Computed values

pyrite-type palladium diselenide, neutral Se self-interstitial, Pd-rich case, periodic cell with 24 atoms | DFT (PBEsol) | formation energy: 3.16 eV
ordered Sn0.5Si0.25Ge0.25O2 (Immm), neutral Sn vacancy, 24-atom cell, chemical potentials of the pure elements | SevenNet-l3i5 (machine-learned potential) | formation energy: 10.01 eV
ordered Ge0.75Si0.25 (P3m1), neutral Ge antisite on the Si site, Ge-rich case, periodic cell with 36 atoms | r2SCAN meta-GGA (remark: doubtful: it includes the strain energy of another functional's geometry) | formation energy: 0.11 eV
lithium gallium disulfide (Pmn21), neutral S vacancy (next to 1 Ga and 3 Li), 32-atom cell, chemical potentials of the pure elements | PET-OMat-S (machine-learned potential) | formation energy: 1.53 eV
NiAl7 (P-1), neutral Al-on-Ni antisite, 32-atom cell, Ni-rich | r2SCAN meta-GGA (remark: doubtful: it includes the strain energy of another functional's geometry) | formation energy: 0.91 eV
Ge7C (P-43m), neutral C vacancy, C-rich case, periodic cell with 32 atoms | PET-OMat-S (machine-learned potential) | formation energy: -0.33 eV
ordered Sc0.25In0.25Al0.5N (I-4), neutral Sc antisite on the In site, 32-atom cell, chemical potentials of the pure elements | DFT-LDA (remark: doubtful: it includes the strain energy of another functional's geometry) | formation energy: -3.26 eV
HfZrCO (R3m), neutral Zr antisite on the Hf site, 28-atom cell, chemical potentials of the pure elements | DFT (PBE) (remark: doubtful: it includes the strain energy of another functional's geometry) | formation energy: 0.09 eV
TiNbRu4Al2 (R-3m), neutral Ru antisite on the Al site, 32-atom cell, chemical potentials of the pure elements | DFT (PBEsol) | formation energy: 2.50 eV
hexagonal mercury monoxide, neutral O self-interstitial, -0.75% biaxial (0001) strain, 24-atom supercell, Hg-rich conditions | PET-OMAD-S (machine-learned potential) (remark: doubtful: it includes the strain energy of another functional's geometry) | formation energy: 1.81 eV
ordered AlTe0.5Se0.5 (R3m), neutral Te antisite on the Se site, 28-atom cell, chemical potentials of the pure elements | PET-OMat-S+D3(BJ) (machine-learned potential) | formation energy: 0.58 eV
MgAgAs-type LuNiSb, neutral Ni vacancy, 24-atom cell, chemical potentials of the pure elements | DFT (PBE) | formation energy: 0.78 eV
TaWMo2N4 (P3m1), neutral N vacancy (next to 1 Mo and 3 W), 32-atom cell, from the pure elements | DFT (PBE) (remark: doubtful: it includes the strain energy of another functional's geometry) | formation energy: 1.01 eV
W2AlN (P63/mmc), neutral Al vacancy, 32-atom cell, chemical potentials of the pure elements | DFT (PBEsol) | formation energy: 1.89 eV
YScSi2O7 (C2), neutral O vacancy (site 1 of 4), 33-atom cell, chemical potentials of the pure elements | WC (remark: doubtful: it includes the strain energy of another functional's geometry) | formation energy: 6.10 eV
Sc4C3N (Pm-3m), neutral C vacancy, 32-atom cell, from the pure elements | PET-MAD-S 1.6 (machine-learned potential) | formation energy: -1.92 eV